Calculated properties

Ga8P5Sb3 (space group R3), neutral Ga vacancy (next to 2 P and 2 Sb), 32-atom cell, from the pure elements; DFT (r2SCAN); defect formation energy 2.09 eV
rhombohedral CdZn₅S₅Se (space group R3), Cuᵢ× defect, 24-atom simulation cell, with respect to the elemental phases; DFT (r2SCAN); defect formation energy 2.93 eV
orthorhombic Ti₃ZnO (space group Cmcm), V_Zn× defect, 30-atom simulation cell, with respect to the elemental phases; AM05 (remark: doubtful: it includes the strain energy of another functional's geometry); defect formation energy 2.38 eV
tetragonal Ge₅Si₇ (space group P4̄m2), Ge_Si× defect (site 2 of 4), Ge-rich limit, 48-atom supercell; DFT (PBEsol); defect formation energy 0.02 eV
orthorhombic TiTaB₃ (space group Cmcm), V_B× defect (site 3 of 3), 50-atom simulation cell, with respect to the elemental phases; hybrid DFT (HSE06) (remark: doubtful: it includes the strain energy of another functional's geometry); defect formation energy 3.14 eV
trigonal Hf₃SSe₃Te₂ (space group P3m1), V_S× defect, 36-atom simulation cell, with respect to the elemental phases; r²SCAN+D3(BJ); defect formation energy 5.00 eV
hexagonal SrAs (space group P6̄m2), V_Sr× defect (site 1 of 2), As-rich limit, 32-atom supercell; DFT (PBEsol); defect formation energy 1.87 eV
TiPbO4 (space group I41md), neutral Ti vacancy, 24-atom cell, from the pure elements; SevenNet-l3i5 (machine-learned potential) (remark: doubtful: the cell's symmetry or starting geometry may have kept it from a lower structure); defect formation energy 14.58 eV
tetragonal MgYPd₅P₂ (space group P4/mmm), V_Mg× defect, 36-atom simulation cell, with respect to the elemental phases; r²SCAN+rVV10; defect formation energy 2.99 eV
trigonal Mo₇RuN₈ (space group P3m1), Hᵢ× defect, 32-atom simulation cell, with respect to the elemental phases; MS-B86bl (remark: doubtful: it includes the strain energy of another functional's geometry); defect formation energy 1.94 eV
Ag12GaSn3 (space group P4/mmm), neutral Ag vacancy (site 5 of 5), 32-atom cell, from the pure elements; DFT (PBEsol) (remark: doubtful); defect formation energy 0.58 eV
tetragonal Zr₂PdNiCu₂Ga₂ (space group P4̄m2), Ni_Ga× defect, 32-atom simulation cell, with respect to the elemental phases; r²SCAN+rVV10; defect formation energy 1.30 eV